First-principles data

Crystal, Symmetry, Method, Spin splitting ΔE_VB [meV], Spin-splitting energy ΔE (CB) [meV]
HgCd7Te8, F-43m, r²SCAN with spin–orbit coupling, 0.00, 0.00